First-principles data

A PKA on the Si sublattice of Si (silicon) (Fd-3m) (single 15.7 eV recoil event, 4 Si nearest neighbours, 144-atom supercell at 0 K, initial velocity ~3° from [221] and 19° from the vector to one of those neighbours, aimed to miss the Si atom 2.2 Å ahead by 0.8 Å) was studied in r²SCAN molecular dynamics (remark: from the last frame, without relaxing), where its residual Si vacancy count equals 1, its number of displaced atoms remaining (interstitial, off-site or antisite) equals 2, its number of replacement atoms (excluding antisites) equals 0.00 and its final PKA displacement equals 0.3 Å.